Simulation summary

TiMoC (R3m), (11-20) surface, 7.5 Å film by DFT (LDA) => workfunction 3.6 eV